First-principles data

low-density amorphous InGaZnO4 (5.24 g/cm³), Zn atom (bonded to 4 O at 1.89 to 2.05 Å) (the higher in coupling of 2 such), defect-free, melt-quenched sample 1
functional: r2SCAN with semicore states
remark: such values missed their lab check; a learned potential made the glass
quadrupole coupling C_Q of ⁶⁷Zn: 23.5 MHz

a-GaZnO (Ga:Zn = 1:2), Zn atom (bonded to 4 O at 1.91 to 2.06 Å), defect-free, melt-quenched sample 1
functional: r2SCAN with semicore states
remark: such values missed their lab check; a learned potential made the glass
quadrupole coupling C_Q of ⁶⁷Zn: 23.9 MHz

a-In–Ga–Zn–O with cation ratio In:Ga:Zn = 5:1:3, Zn atom (bonded to 4 O at 1.89 to 2.00 Å), defect-free, melt-quenched sample 2
functional: LAK on r2SCAN geometries
remark: such values missed their lab check; a learned potential made the glass
quadrupole coupling C_Q of ⁶⁷Zn: 21.4 MHz

a-In–Ga–Zn–O with cation ratio In:Ga:Zn = 1:3:6, Zn atom (bonded to 4 O; 3.69 Å from the defect) at an O vacancy holding one H (charge -1; as H on metal; the missing O was bonded to 1 In, 2 Ga and 1 Zn; nearest metals Ga at 1.7 Å, Ga at 1.7 Å, Zn at 1.9 Å, In at 2.6 Å and Ga at 3.2 Å)
functional: LAK on r2SCAN geometries
remark: such values missed their lab check; a learned potential made the glass; metals trap two of the electrons, and in HSE06 such forms are almost never as stable as charge +1
quadrupole coupling C_Q of ⁶⁷Zn: 20.5 MHz